Calculated properties

* Hf monomer at a close-packed step on Ir(100): transition-state theory on r²SCAN+rVV10 (remark: this method missed its lab check on barriers) step-edge diffusion hop rate per path along the lower side of the step at 25 °C 0.55 s⁻¹, step-edge diffusion hop rate per path along the lower side of the step at 100 °C 200 s⁻¹, step-edge diffusion hop rate per path along the lower side of the step at 250 °C 160000 s⁻¹, step-edge diffusion hop rate per path along the lower side of the step at 400 °C 6.6e+06 s⁻¹